DFT results

HSE06 on r2SCAN geometries run on amorphous oxide of In and Ga in the atomic ratio 1:2, Ga atom (bonded to 4 O at 1.83 to 1.88 Å), defect-free, quenched sample 6 (remark: such values missed their lab check; a learned potential made the glass) finished: quadrupole coupling C_Q of ⁷¹Ga = 27.3 MHz
LAK on r2SCAN geometries run on amorphous Ga2O3, Ga atom (bonded to 4 O; 3.51 Å from the defect) at interstitial H (charge +1; as a hydroxyl; nearest metals Ga at 2.4 Å, Ga at 2.5 Å, Ga at 3.0 Å, Ga at 3.1 Å and Ga at 3.2 Å) (remark: such values missed their lab check; a learned potential made the glass) finished: quadrupole coupling C_Q of ⁷¹Ga = 35.8 MHz